orthorhombic RbAuSe (space group Cmcm, #63), +2% (001) biaxial strain, out-of-plane dimension fixed by DFT (PBEsol) => mean electronic dielectric constant ε_∞ 4.697, directionally averaged long-wavelength refractive index 2.167
YTeS (space group Cm) by DFT (PBEsol) (remark: doubtful) => mean electronic dielectric constant ε_∞ 13.01, directionally averaged long-wavelength refractive index 3.607
trigonal H₈TiP₂F₆ (space group P3̄m1, #164) by SG4 => mean electronic dielectric constant ε_∞ 2.529, directionally averaged long-wavelength refractive index 1.590, birefringence Δn (n_e − n_o) -0.021
tetragonal HgPbS₂ (space group P4̄m2, #115) by DFT (PBEsol) (remark: doubtful) => mean electronic dielectric constant ε_∞ 8.587, directionally averaged long-wavelength refractive index 2.930
wurtzite zinc monoxide by DFT (PBEsol) (remark: doubtful) => mean electronic dielectric constant ε_∞ 5.714, directionally averaged long-wavelength refractive index 2.390; vs observed: electronic permittivity = 3.7 (optical frequencies), refractive index = 2 (visible)
orthorhombic InB₃N₂As₂ (space group Pmm2, #25) by EV93 (remark: doubtful) => mean electronic dielectric constant ε_∞ 13.41, directionally averaged long-wavelength refractive index 3.662
monoclinic MgZnSSe (space group Pm, #6), biaxially strained by +1.6% in the (001) plane by N12 => mean electronic dielectric constant ε_∞ 5.143, directionally averaged long-wavelength refractive index 2.268
α-trilithium nitride, biaxially strained by +2% in the (0001) plane by DFT (PBEsol) (remark: doubtful) => mean electronic dielectric constant ε_∞ 5.951, directionally averaged long-wavelength refractive index 2.439; vs observed: unstrained Li3N (P6/mmm): refractive index = 2.12 (at 589 nm)